| formula | symmetry | system | method | remark | result |
|---|---|---|---|---|---|
| tetragonal BaInGeF | P4/nmm | (102) face | DFT (r2SCAN) | - | surface energy 0.47 J/m² |
| wurtzite CdTe | P6₃mc | - | phonons at Γ and the response to a field (r²SCAN+rVV10) | - | static permittivity, as AMSET was given it 10.1; polar phonon's effective energy 21 meV |
| tetragonal CaDy₄Zn₅ | P4/mmm | - | DFT (r2SCAN) | - | shear modulus 34 GPa; Young's modulus 86 GPa |
| monoclinic LaCuTe₂ | P2₁/c | (001) face | DFT (r2SCAN) | - | surface energy 0.39 J/m² |
| K3Se2S | P-62m | - | strained cells' levels (r²SCAN, without spin-orbit coupling) | - | electrons' deformation potential 1.7 eV |
| monoclinic Li₄Ni₃Sn(PO₄)₄ | Pm | - | r²SCAN+U | the magnetic order is undecided | largest atomic moment 1.72 μB; magnetisation 0.08 T; lead of parallel spins over the best other order -6 meV per magnetic atom |
| tetragonal MgHgZn₂S₄ | I-4 | - | hybrid DFT (HSE06) | - | calculated least direct gap 2.60 eV |
| MoNi3 | Pmmn | (021) surface, no spin | DFT (r2SCAN) | - | surface energy 2.57 J/m² |
| Zr3In | Pm-3m | - | DFT (r2SCAN) | - | width of the hyperbolic range of photon energy 0.00 eV; chroma C* 3; lightness L* 80; redness a* -2; yellowness b* 2; least plasma energy over polarisations 3.74 eV |
| hexagonal In₂SeS | P-6m2 | - | r²SCAN+rVV10 | - | shear modulus 16 GPa; Young's modulus 41 GPa |
| monoclinic Y₂GeO₅ | C2/c | - | hybrid DFT (HSE06) | - | calculated least direct gap 5.87 eV |
| rhombohedral NiGeF₆ | R-3 | - | r²SCAN+U | - | density 4.43 g/cm³; energy above competing phases -92 meV/atom |
| cubic NbFe₃Ni₁₂ | Im-3m | - | DFT (r2SCAN) | - | formation energy -0.13 eV per atom |
| Rb6Si10O23 | Amm2 | - | r²SCANh | - | calculated least direct gap 6.10 eV; calculated band gap with spin-orbit coupling 6.00 eV; density 3.15 g/cm³; energy above competing phases 1 meV/atom |
| monoclinic BaSnS₂ | P2₁/c | - | DFT (r2SCAN) | - | shear modulus 15 GPa; Young's modulus 39 GPa |
| Cd5Te4S | I-4 | - | r²SCAN+rVV10 | - | volume 32.5 Å³ per atom |
| orthorhombic SrGa₂B₂O₇ | Cmcm | - | r²SCANh | - | calculated band gap 5.82 eV |
| Ce6PaO12 | R-3 | - | DFT (r2SCAN) | - | density 6.95 g/cm³; energy above competing phases -28 meV/atom; cohesive energy 7.20 eV/atom; states at Fermi level 0.94 per eV per atom |
| orthorhombic ZnGeAsP | I2₁2₁2₁ | - | Boltzmann equation in r²SCAN | - | share of the lattice thermal conductivity that is tunnelling between modes at 300 K by the Boltzmann equation in r2SCAN 0.00 %; ratio of the best direction's lattice thermal conductivity to the worst's at 300 K by the Boltzmann equation in r2SCAN 1.05; lattice thermal conductivity in its worst direction at 300 K by the Boltzmann equation in r2SCAN 22.04 W/(m K); mean width of the phonons, as a share of their frequency, at 300 K by the Boltzmann equation in r2SCAN 0.70 %; mean lattice thermal conductivity in r2SCAN at 300 K 22.5 W/(m K) |
| monoclinic Pr₂IrZn | P2₁/m | - | DFT (r2SCAN) | - | resistivity at 300 K 59.9 μΩ cm |
| hexagonal TlNbSe₂ | P-6m2 | - | DFT (r2SCAN) | - | width of the hyperbolic range of photon energy 0.00 eV; chroma C* 8; lightness L* 70.5; redness a* -7; yellowness b* 4; least plasma energy over polarisations 1.55 eV |
| Heusler AgAuZn₂ | - | (111) face | DFT (r2SCAN) | - | surface energy 1.04 J/m² |
| rhombohedral Y₃MnCo₈ | R3m | - | DFT (r2SCAN) | - | redness a* less yellowness b* -3.1 |
| Sc2AlB2 | Cmmm | - | DFT (r2SCAN) | - | density 3.42 g/cm³; energy above competing phases 41 meV/atom; cohesive energy 5.49 eV/atom; states at Fermi level 0.26 per eV per atom |